## ordered AlP0.75Sb0.25 (Pmm2)
r2SCAN results
formation energy: -0.6 eV per atom